DFT results

Calculations on O$_{2}$SnZn in #99 (on the lattice of CdSnO2) with HSE06@PBE yield a computed band gap of 2.07 eV.
With HSE06@PBE, we obtain for Ag$_{2}$NbO$_{6}$Ta in #146 (+3.6% biaxial strain in the (0001) plane, other dimensions held) a computed band gap of 3.81 eV.
Calculations on AsBrCuGa in #24 with HSE06 yield a computed band gap of 1.00 eV.
With HSE06+D3(BJ)-ATM, we obtain for lanthanum arsenate (LaAsO$_{4}$) in #141 (at 12 GPa) a computed band gap of 6.34 eV.